Compound; Symmetry; experimental value; Theory; ΔE_f [eV atom⁻¹]
BaHfSe3; P63/mmc; -; r²SCAN+rVV10; -1.9
tetragonal HgCd2F6; #139; -; DFT-r2SCAN; -2.2
orthorhombic ScFeB4; #55; -; DFT-r2SCAN; -0.6
monoclinic BeB6; #12; BeB6 (phase not stated): formation enthalpy = -26 kcal/mol, or -0.161 eV/atom (298 K); DFT-PBE; 0.3
Cu3PdNbS4; P-42m; -; DFT-PBE; -0.5
rhombohedral Mn2Pd3Ag15; #166; -; DFT-r2SCAN; -0.1
tetragonal Rb2NaMoF6; #123; -; r²SCAN+U; -3.0
Na5Tl2Bi; R3m; -; DFT-r2SCAN; -0.3
monoclinic LuSbO4; #15; -; r²SCAN+rVV10; -2.6
orthorhombic ScNiRh2B; #51; -; DFT-r2SCAN; -0.7
monoclinic TaNbO4I2; #11; -; DFT-r2SCAN; -2.3
orthorhombic Sm3CBi; #63; -; DFT-r2SCAN; -0.7